Compound & Space group & Case & experiment & Functional & Remark & Result \\
\hline
Sn5Si3Ge2 & R3m, No. 160 & - & - & r²SCAN & doubtful: it includes the strain energy of another functional's geometry & E_form 0.19 eV atom⁻¹ \\
α-cristobalite SiO2 & - & boron atom occupying a silicon lattice site, 12.5% B & undoped SiO2 (amorphous, fused silica): band gap = 9.0 eV (298 K) & GGA-PBEsol & - & computed largest energy gap near the Fermi level 5.399 eV; computed highest occupied to lowest unoccupied eigenvalue gap 0.140 eV \\
TiPtSi2 & Pmn21 & (100) surface, 4.0 Å film & - & PET-OMAD-S (machine-learned potential) & - & surface energy per unit area 1.37 J m-2 \\
FeB-type HfSi (100) & Pnma, No. 62 & 6.9 Å film & - & SevenNet-l3i5 (machine-learned potential) & - & surface energy per unit area 2.28 J m-2 \\
AlInSb2 & P-4m2, No. 115 & neutral indium vacancy, 32-atom cell & - & r²SCAN & - & average displacement of first-nearest-neighbor atoms away from the defect site -0.315 angstrom; max. displacement of host atoms 0.386 angstrom \\
AlInNSb & P3m1, No. 156 & neutral antimony vacancy, 36-atom cell & - & GGA-PBE & - & D(E) averaged from about 0.4 eV below to about 0.4 eV above E_F 0.198 states/eV per atom \\
Ni3TeO6 & R3, No. 146 & vanadium atom occupying a tellurium lattice site, 1 in 4 & - & GGA-PBEsol & not the ground state; doubtful & total magnetic moment per cell 21 μ_B; largest atomic spin magnetic moment 1.546 μ_B \\
MoSSe & - & two-dimensional (2D) nanosheet & - & optB86b-vdW & doubtful & ionization potential (IP) 5.47 eV \\